Computed values

When a surface O atom (bonded to H and Hf, and to Si of the adsorbate; accepting an H bond from O, donating an H bond to Cl; 0.1 Å above the adsorbate-free surface's top heavy atom) beside reacted Si2Cl6 (split into Cl4Si2 (on O) and 2 × Cl (on Hf)) on hydroxyl-terminated monoclinic HfO2 (-111) (terminal OH: 2.3 nm⁻², bridging OH: 2.3 nm⁻², H2O: 2.3 nm⁻²) (coverage 0.76 per nm²) is calculated with r2SCAN+rVV10 (remark: other products may be lower), the length of the O–H bond is 0.98 Å, the length of the O–Hf bond is 2.35 Å, the r(O_surf–Si_ads) is 1.74 Å, the H···A hydrogen-bond length (accepted from O) is 1.89 Å and the hydrogen-bond distance from the donated H to the Cl acceptor is 2.48 Å.
When an O atom (in OH; bonded to H, and to Ti of the surface) of the adsorbed product of the step H2O → OH* + H* (H2O dissociates at a bond to H) on bare rutile-phase TiO2 (110) substrate (coverage 0.87 per nm²) is calculated with r2SCAN+rVV10 (remark: the product may have lower forms), the length of the O–H bond is 0.96 Å, the interatomic distance of the O-Ti bond (adsorbate to substrate) is 1.81 Å and the height above the topmost non-hydrogen atom of the adsorbate-free surface is 0.8 Å.
We ran r2SCAN+rVV10 on a surface O atom (bonded to H and Zn, and to Si of the adsorbate; donating an H bond to O; 0.7 Å above the adsorbate-free surface's top heavy atom) beside intact adsorbed SiH4 on hydroxylated wurtzite ZnO(0001) (5.6 bridging OH/nm²) (coverage 0.92 per nm²) (remark: the slab has an unscreened polarization field; at best metastable, as a reacted form is lower; a bond of the surface opens) and found that its length of the O–H bond is 1.03 Å, its length of the O–Zn bond is 2.04 Å, its r(O_surf–Si_ads) is 1.69 Å and its hydrogen-bond distance from the donated H to the O acceptor is 1.52 Å.
When an O atom (bonded to H and Si, and to Mo of the surface) of intact adsorbed SiMe3(OH) on bare Mo(110) (coverage 0.89 per nm²) is calculated with r2SCAN+rVV10, the length of the O–H bond is 0.97 Å, the length of the O–Si bond is 1.71 Å, the interatomic distance of the O-Mo bond (adsorbate to substrate) is 2.23 Å and the height above the topmost non-hydrogen atom of the adsorbate-free surface is 2.3 Å.
We ran r2SCAN+rVV10 on a surface O atom (bonded to H and Al, and to Al of the adsorbate; accepting an H bond from O; level with the adsorbate-free surface's top heavy atom) beside reacted AlMe3 (split into C2H6Al (on Al and O) and CH3 (on Al)) on hydroxylated α-Al2O3(1-102) substrate with 4.1 × 10¹⁴ terminal and 4.1 × 10¹⁴ bridging OH groups per cm² (coverage 0.82 per nm²) (remark: other products may be lower) and found that its length of the O–H bond is 0.96 Å, its length of the O–Al bond is 1.87 Å, its r(O_surf–Al_ads) is 1.87 Å and its H···A hydrogen-bond length (accepted from O) is 2.10 Å.
We ran r2SCAN+rVV10 on an O atom (bonded to H and C, and to Zr of the surface; donating an H bond to O) of intact adsorbed CF3COOH on ZrO2(-111) (monoclinic, clean surface) (coverage 0.75 per nm²) (remark: at best metastable, as a reacted form is lower; a bond of the surface opens) and found that its length of the O–H bond is 0.99 Å, its length of the O–C bond is 1.47 Å, its interatomic distance of the O-Zr bond (adsorbate to substrate) is 2.28 Å, its hydrogen-bond distance from the donated H to the O acceptor is 1.88 Å and its height above the topmost non-hydrogen atom of the adsorbate-free surface is 0.7 Å.
When an O atom (in C5H5F3O2; bonded to H and C; donating an H bond to O) of reacted trifluoroacetylacetone (enol) (turned into C6H8F3O2 (with CH3 from the slab, on Si)) on (101) surface of α-cristobalite SiO2 bearing 2.4 trimethylsiloxy and 2.4 OH groups per square nanometer (coverage 0.61 per nm²) is calculated with r2SCAN+rVV10 (remark: one of several forms of this termination; other products may be lower), the length of the O–H bond is 0.97 Å, the length of the O–C bond is 1.35 Å, the hydrogen-bond distance from the donated H to the O acceptor is 2.05 Å and the height above the topmost non-hydrogen atom of the adsorbate-free surface is 2.1 Å.
We ran r2SCAN+rVV10 on an O atom (bonded to H and P; one of 2 alike) of intact adsorbed BuPO3H2 on bare Cu(111) (coverage 0.67 per nm²) and found that its length of the O–H bond is 0.98 Å, its length of the O–P bond is 1.58 Å and its height above the topmost non-hydrogen atom of the adsorbate-free surface is 3.1 Å.